Computed values

Task: estimate the r2SCAN+rVV10 result for CsBeUS4 (No. 11).
Answer: E_hull 45 meV/atom, E_coh per atom 4.75 eV atom⁻¹, density ρ 4.98 g/cc and ΔH_f (incl. SOC) -1.485 eV atom⁻¹

Task: estimate the r²SCAN result for La3SiO2N3 (No. 42).
Answer: E_hull 26 meV/atom, E_coh per atom 6.39 eV atom⁻¹ and density ρ 6.68 g/cc